Calculated properties

Hf₄CN₃ (R3̄m), neutral N vacancy (site 1 of 2), 32-atom cell
functional: PBEsol
mean outward shift of the defect site's first shell of neighbours: 0.036 Å
largest shift of a host atom: 0.041 Å